r²SCAN gives the (01-12) facet of Sc2MnFe3 (No. 166) a surface energy of 1.90 J/m2. r²SCAN+U gives the (201) surface of YVO3 (Pnma) a surface energy of 1.63 J/m2.